Calculated properties

When the (210) surface of B2 BeNi (spin-unpolarized) is calculated with r2SCAN, the surface energy per unit area is 2.75 J/m2.
When the (100) surface of PdHf (Pmma, no. 51) is calculated with r²SCAN+rVV10, the surface energy per unit area is 2.06 J/m2.
We ran r2SCAN on the (100) surface of ThLa$_{3}$CN$_{3}$ (Pm-3m, no. 221) and found that its surface energy per unit area is 0.60 J/m2.
We ran r²SCAN+rVV10 on the (210) surface of B2 RuSi and found that its surface energy per unit area is 2.35 J/m2.
We ran r2SCAN on the (10-11) surface of Be$_{2}$Sc (P6/mmm, no. 191) and found that its surface energy per unit area is 1.36 J/m2.
We ran r2SCAN on the (0001) surface of Ac$_{2}$KTe$_{3}$ (P-3m1, no. 164) and found that its surface energy per unit area is 0.35 J/m2.
When the (111) surface of Pt$_{2}$CsP$_{2}$ (C2/m, no. 12) is calculated with r2SCAN, the surface energy per unit area is 0.36 J/m2.
We ran r2SCAN on the (21-31) surface of Chevrel phase Mo$_{6}$CaS$_{8}$ (remark: perhaps lowered by a distortion) and found that its surface energy per unit area is 0.60 J/m2.
We ran r2SCAN on the (10-11) surface of V$_{6}$C$_{2}$N (P-31m, no. 162) and found that its surface energy per unit area is 3.00 J/m2.
When the (010) surface of ThSi (Cmcm, no. 63) is calculated with PBE, the surface energy per unit area is 1.16 J/m2.
We ran r²SCAN+rVV10 on the (0001) surface of Li3LaBi2 (P-3m1) (another cut) (remark: may be polar) and found that its surface energy per unit area is 0.73 J/m2.
When the (100) surface of Ba2PtTiO6 (Fm-3m) is calculated with r2SCAN (remark: may be polar), the surface energy per unit area is 1.29 J/m2.
We ran r2SCAN on the (311) surface of SnCs$_{2}$O$_{3}$ (Cmcm, no. 63) and found that its surface energy per unit area is 0.40 J/m2.
When the (101) surface of Lu3SbSe6 (Fdd2) is calculated with r²SCAN+rVV10, the surface energy per unit area is 0.68 J/m2.
When the (210) surface of CsCl-type TlY (Pm-3m, no. 221) is calculated with PBE, the surface energy per unit area is 0.90 J/m2.
When the (111) surface of GaZrPd$_{2}$ (Fm-3m, no. 225) is calculated with r2SCAN, the surface energy per unit area is 1.55 J/m2.